Computed values

## a-SiO₂ with OH coverage of 4.1 nm⁻², Si atom (in C7H9O2Si; bonded to 2 O and C, and to O of the surface) of the adsorbed product of the step O-SiPh(OMe)2* + H2O → O-SiPh(OH)(OMe)* + MeOH (earlier: SiPh(OMe)3 binds at O-H and loses OMe as MeOH), coverage 0.69 per nm²
HSE06 ΔSCF on r²SCAN+rVV10 geometries results
remark: not checked against measurements; one small patch, and a learned potential made the glass; the surface is metastable, as it has a lower form; the product may have lower forms
core-level Si 2p3/2 binding-energy shift (relative to Si bonded to 3 O and C in gaseous SiPh(OMe)3): 0.89 eV

## Ru(0001) surface with a 1/4 ML p(2×2) oxygen adlayer in hcp hollow sites, Si atom (in Cl4Si2; bonded to 2 Cl and Si, and to O of the surface) of reacted Si2Cl6 (split into Cl4Si2 (on O and Ru) and 2 × Cl (on Ru)), coverage 0.99 per nm²
r²SCAN ΔSCF on r²SCAN+rVV10 geometries results
remark: not checked against measurements; other products may be lower
Si 2p3/2 core-level shift relative to Si bonded to 3 Cl and one Si in gas-phase Si₂Cl₆ after adding the work function of the adsorbate-free surface: -2.57 eV
initial-state part of the Si 2p3/2 XPS chemical shift relative to silicon with 3 Cl and one Si as bonded neighbors in Si₂Cl₆ vapor (work function of the surface before adsorption added): -0.36 eV
ΔBE_final-state(Si 2p3/2) relative to Si bonded to 3 Cl and Si in Si₂Cl₆(g) after adding Φ of the adsorbate-free surface: -2.21 eV

## pristine Cu(111), Si atom (bonded to 3 H and N, and to 3 Cu of the surface; one of 2 alike) of intact adsorbed trisilylamine, coverage 1.14 per nm²
PBEsol ΔSCF on r²SCAN+rVV10 geometries results
remark: not checked against measurements
Si 2p3/2 core-level shift with respect to gaseous SiH₃(NSi₂H₆) (its Si bound to 3 H and N) after addition of the adsorbate-free surface work function: -1.39 eV

## clean AlN(10-10), Si atom (bonded to 2 N and 2 C) of intact adsorbed SiMe2(NMe2)2, coverage 1.08 per nm²
HSE06 ΔSCF on r²SCAN+rVV10 geometries results
remark: not checked against measurements; at best metastable, as a reacted form is lower
change in Si 2p3/2 binding energy from that of Si bonded to 2 N and 2 C in bis(dimethylamino)dimethylsilane (BDMADMS) vapour: 1.60 eV

## bare W(110), Si atom (bonded to 4 F, and to W of the surface) of intact adsorbed SiF4, coverage 0.88 per nm²
r²SCAN ΔSCF on r²SCAN+rVV10 geometries results
remark: not checked against measurements; partly dissociated, with a bond stretched by over 18%; at best metastable, as a reacted form is lower
silicon 2p3/2 core-electron binding energy shift (ΔCEBE) from Si bonded to 4 F in gaseous SiF₄, after addition of the work function of the surface without adsorbate: -5.01 eV
initial-state contribution to ΔCEBE(Si 2p3/2) w.r.t. Si bonded to 4 F in an isolated SiF₄ molecule, with the work function φ of the adsorbate-free slab added: -0.86 eV
relaxation contribution to the Si 2p3/2 chemical shift relative to Si bonded to 4 F in the free SiF₄ molecule, after addition of the adsorbate-free substrate's work function: -4.15 eV

## a-InGaZnO₄ with OH coverage of 6.9 nm⁻², Si atom (bonded to 3 Cl and Si, and to 2 O of the surface) of intact adsorbed Si2Cl6, coverage 0.86 per nm²
PBEsol ΔSCF on r²SCAN+rVV10 geometries results
remark: not checked against measurements; one small patch, and a learned potential made the glass; the surface is metastable, as it has a lower form; at best metastable, as a reacted form is lower; a bond of the surface opens
Si 2p3/2 CLS vs. the Si site with 3 Cl and one Si as bonded neighbors in gas-phase Si₂Cl₆: -1.89 eV

## amorphous Al2O3 with 7.2 OH per nm², Si atom (bonded to 2 H and 2 N) of intact adsorbed SiH2(NMe2)2, coverage 0.90 per nm²
PBEsol ΔSCF on r²SCAN+rVV10 geometries results
remark: not checked against measurements; one small patch, and a learned potential made the glass; the surface is metastable, as it has a lower form
core-level Si 2p3/2 binding-energy shift (relative to Si bonded to 2 H and 2 N in gaseous SiH2(NMe2)2): 0.35 eV

## hydroxylated anatase TiO₂(001) slab with 4.7 terminally bound OH per nm² of surface, Si atom (bonded to N and 3 C) of intact adsorbed SiMe3(NMe2), coverage 0.78 per nm²
PBEsol ΔSCF on r²SCAN+rVV10 geometries results
remark: not checked against measurements; the real surface's full reconstruction is left out; at best metastable, as a reacted form is lower
Si 2p3/2 XPS chemical shift vs. Si bonded to N and 3 C in gas-phase DMATMS: 0.00 eV

## pristine Mo(110), Si atom (bonded to O and 3 C) of intact adsorbed SiMe3(OEt), coverage 0.89 per nm²
RPBE ΔSCF on r²SCAN+rVV10 geometries results
remark: not checked against measurements; the hole is probably overscreened in this small cell
core-level Si 2p3/2 binding-energy shift (relative to Si bonded to O and 3 C in gaseous SiMe3(OEt), after adding the adsorbate-free surface's work function): -0.09 eV

## 2×1-reconstructed Ge(100) slab with both atoms of every dimer singly H-terminated, Si atom (in C3H9Si; bonded to 3 C, and to Ge of the surface) of the adsorbed product of the step Ge-H* + SiMe3(NMe2) → Ge-SiMe3* + HNMe2, coverage 0.78 per nm²
PBEsol ΔSCF on r²SCAN+rVV10 geometries results
remark: not checked against measurements; the product may have lower forms
Si 2p3/2 XPS chemical shift vs. Si bonded to N and 3 C in gas-phase DMATMS: -1.33 eV

## clean TiN(100), Si atom (in H9NSi3; bonded to 3 H and N) of reacted trisilylamine (rearranged), coverage 0.86 per nm²
r²SCAN ΔSCF on r²SCAN+rVV10 geometries results
remark: not checked against measurements; other products may be lower
Si 2p3/2 core-level shift with respect to gaseous SiH₃(NSi₂H₆) (its Si bound to 3 H and N) after addition of the adsorbate-free surface work function: -2.53 eV
initial-state part of the Si 2p3/2 shift (relative to Si bonded to 3 H and N in gaseous SiH3(NSi2H6), after adding the adsorbate-free surface's work function): -0.51 eV
final-state (screening) part of the Si 2p3/2 shift (relative to Si bonded to 3 H and N in gaseous SiH3(NSi2H6), after adding the adsorbate-free surface's work function): -2.02 eV

## clean RuAl(110), Si atom (in C6H15O3Si; bonded to 3 O, and to Ru of the surface) of reacted Si(OEt)4 (split into C6H15O3Si (on Al and Ru) and C2H5O (on Al and Ru)), coverage 1.00 per nm²
RPBE ΔSCF on r²SCAN+rVV10 geometries results
remark: not checked against measurements; other products may be lower
core-level Si 2p3/2 binding-energy shift (relative to Si bonded to 4 O in gaseous Si(OEt)4, after adding the adsorbate-free surface's work function): -1.44 eV

## NH₂/NH-terminated β-Si₃N₄(0001) with 6.0 NH₂ nm⁻² and 6.0 NH nm⁻², Si atom (in C4H13N2Si; bonded to H and 2 N, and to N of the surface) of the adsorbed product of the step N-H* + SiH(NMe2)3 → N-SiH(NMe2)2* + HNMe2, coverage 0.67 per nm²
PBEsol ΔSCF on r²SCAN+rVV10 geometries results
remark: not checked against measurements; the product may have lower forms
core-level Si 2p3/2 binding-energy shift (relative to Si bonded to H and 3 N in gaseous SiH(NMe2)3): -1.08 eV

## silicon (100) surface (2×1) whose dimers each carry one hydrogen atom and one OH group, with all the groups on the same side of the row, Si atom (in SiH3; bonded to 3 H, and to O of the surface) of reacted Si2H6 (split into SiH3 (on Si) and H4OSi (with OH from the slab, with no bond to the surface)), coverage 0.85 per nm²
PBEsol ΔSCF on r²SCAN+rVV10 geometries results
remark: not checked against measurements; other products may be lower
Si 2p3/2 CLS vs. the Si site with 3 H and one Si as bonded neighbors in gas-phase Si₂H₆: -0.93 eV

## bare, unpassivated (-111) surface of the monoclinic polymorph of ZrO₂, Si atom (in C3H9Si; bonded to 3 C, and to O of the surface) of reacted SiMe3(NHSiMe3) (split into C3H9Si (on O) and C3H10NSi (on Zr)), coverage 0.75 per nm²
PBEsol ΔSCF on r²SCAN+rVV10 geometries results
remark: not checked against measurements; other products may be lower
core-level Si 2p3/2 binding-energy shift (relative to Si bonded to N and 3 C in gaseous SiMe3(NHSiMe3)): -0.10 eV

## a-HfO₂ with OH coverage of 6.7 nm⁻², Si atom (bonded to H and 3 C) of intact adsorbed SiHMe3, coverage 0.84 per nm²
HSE06 ΔSCF on r²SCAN+rVV10 geometries results
remark: not checked against measurements; one small patch, and a learned potential made the glass
core-level Si 2p3/2 binding-energy shift (relative to Si bonded to H and 3 C in gaseous SiHMe3): -0.54 eV

## adsorbate-free CoSi₂(111) cut to expose an intact Si-Co-Si sandwich layer, Si atom (bonded to 2 Cl, and to Co and Si of the surface) of intact adsorbed SiCl2, coverage 0.91 per nm²
PBEsol ΔSCF on r²SCAN+rVV10 geometries results
remark: not checked against measurements
silicon 2p3/2 core-electron binding energy shift (ΔCEBE) from Si bonded to 2 Cl in gaseous SiCl₂, after addition of the work function of the surface without adsorbate: -3.27 eV

## bare Rh(111), Si atom (bonded to 2 N and 2 C) of intact adsorbed SiMe2(NMe2)2, coverage 1.01 per nm²
PBEsol ΔSCF on r²SCAN+rVV10 geometries results
remark: not checked against measurements; the hole is probably overscreened in this small cell
core-level Si 2p3/2 binding-energy shift (relative to Si bonded to 2 N and 2 C in gaseous SiMe2(NMe2)2, after adding the adsorbate-free surface's work function): 1.08 eV

## clean NiAl(110), Si atom (bonded to 2 H, and to 2 Ni of the surface) of intact adsorbed SiH2I2, coverage 1.08 per nm²
r²SCAN ΔSCF on r²SCAN+rVV10 geometries results
remark: not checked against measurements; partly dissociated, with a bond stretched by over 18%
work-function-corrected Si 2p3/2 BE shift (adsorbate-free surface Φ added) relative to Si coordinated by 2 H and 2 I in gas-phase SiH₂I₂: -3.03 eV
Si 2p3/2 core-level shift in the initial-state approximation, referenced to Si with 2 H and 2 I bonded neighbors in gaseous SiH₂I₂, with the pre-adsorption work function added: -0.31 eV
final-state (screening) part of the Si 2p3/2 shift (relative to Si bonded to 2 H and 2 I in gaseous SiH2I2, after adding the adsorbate-free surface's work function): -2.72 eV

## Ir(111), with a quarter layer of O in fcc hollows (2×2), Si atom (in SiH; bonded to H, and to O and 3 Ir of the surface; one of 2 alike) of reacted Si2H6 (split into HOSi (with O from the slab, on Ir), 4 × H (on Ir) and SiH (on Ir and O)), coverage 0.98 per nm²
RPBE ΔSCF on r²SCAN+rVV10 geometries results
remark: not checked against measurements; other products may be lower
Si 2p3/2 core-level shift relative to Si bonded to 3 H and one Si in gas-phase Si₂H₆ after adding the work function of the adsorbate-free surface: -0.52 eV

## clean NiSi(010) (Pnma setting, b the shortest axis), Si atom (in CH3Cl2Si; bonded to C and 2 Cl, and to Si of the surface) of reacted SiMeCl3 (split into CH3Cl2Si (on Ni and Si) and Cl (on Si)), coverage 0.89 per nm²
r²SCAN ΔSCF on r²SCAN+rVV10 geometries results
remark: not checked against measurements; the thin slab distorts; the surface is metastable, as it has a lower form; other products may be lower
core-level Si 2p3/2 binding-energy shift (relative to Si bonded to C and 3 Cl in gaseous SiMeCl3, after adding the adsorbate-free surface's work function): -3.06 eV
initial-state part of the Si 2p3/2 shift (relative to Si bonded to C and 3 Cl in gaseous SiMeCl3, after adding the adsorbate-free surface's work function): -0.58 eV
final-state (screening) part of the Si 2p3/2 shift (relative to Si bonded to C and 3 Cl in gaseous SiMeCl3, after adding the adsorbate-free surface's work function): -2.48 eV

## clean MgO(100), Si atom (in C3H9Si; bonded to 3 C, and to O of the surface) of reacted SiMe3Cl (split into C3H9Si (on O) and Cl (on Mg)), coverage 0.71 per nm²
r²SCAN ΔSCF on r²SCAN+rVV10 geometries results
remark: not checked against measurements; other products may be lower
Si 2p3/2 binding energy minus that of Si bonded to 3 C and one Cl in Si(CH3)3Cl gas: -1.36 eV
initial-state part of the Si 2p3/2 shift (relative to Si bonded to 3 C and Cl in gaseous SiMe3Cl): -0.50 eV
final-state (screening) part of the Si 2p3/2 shift (relative to Si bonded to 3 C and Cl in gaseous SiMe3Cl): -0.86 eV

## clean p(2×2)-reconstructed Si₀.₅Ge₀.₅(100) surface with asymmetric dimers, Si atom (in H2ISi; bonded to 2 H and I, and to Ge of the surface) of reacted SiH2I2 (split into H2ISi (on Ge and Si) and I (on Si)), coverage 0.82 per nm²
HSE06 ΔSCF on r²SCAN+rVV10 geometries results
remark: not checked against measurements; one random arrangement of the alloy; other products may be lower; less sure, as electrons probably drifted into a level that the hole pulls down
binding-energy shift ΔEB of the Si 2p3/2 level from that of Si bound to 2 H and 2 I in gaseous SiH₂I₂: -2.14 eV